Crystal, Space group, System, Theory, Remark, Result, experiment
tetragonal MnMoO4, I4_1md, -, r2SCAN+U, -, ρ_calc 5.50 g/cc; formation energy ΔEcp relative to the most competing phases 86 meV atom⁻¹; density of states at the Fermi level 0.03 per eV per atom, MnMoO4 (C2/m): density 4.05 g/cm³
AuAl5Si4, Cmcm, -, r2SCAN, -, formation energy ΔEcp relative to the most competing phases 134 meV atom⁻¹, -
cubic BaF2, Fm-3m, (110)-oriented surface, r2SCAN, -, surface energy σ 0.46 J/m², BaF2 (Fm-3m): surface energy 0.28 J/m² (experimental)
Ti2Ge2O5, C2/m, -, r2SCAN+U, -, ρ_calc 3.79 g/cc; formation energy ΔEcp relative to the most competing phases 245 meV atom⁻¹, -
orthorhombic Sr2RhCu2, Immm, (001)-oriented surface, r2SCAN, -, WF 2.23 eV, -
monoclinic ZnRh2SiS6, P2_1/c, -, r2SCAN+rVV10, -, ρ_calc 4.55 g/cc; formation energy ΔEcp relative to the most competing phases 101 meV atom⁻¹; cohesive energy (E_coh) 4.30 eV/atom, -
perovskite TmVO3, -, -, r2SCAN+U, 4f moments left out, largest atom-resolved magnetic moment 1.46 μ_B; saturation magnetisation μ_0M_s 0.00 T; energy of the lowest non-ferromagnetic order relative to the ferromagnetic state -26 meV per magnetic atom, "ordered moment 2.1 μB (distorted perovskite, for Tm, low-temperature saturated moment, 169Tm Moessbauer spectroscopy)"
triclinic Fe2Ti8O19, P-1, -, r2SCAN+U, -, heat of formation -3.00 eV/atom, -